Simulation summary

When RuRh2Pt (P4/mmm) is calculated with r2SCAN meta-GGA, the spectral width of the hyperbolic regime is 0.00 eV and the average imaginary part of the interband relative permittivity (800–2500 nm) is 109.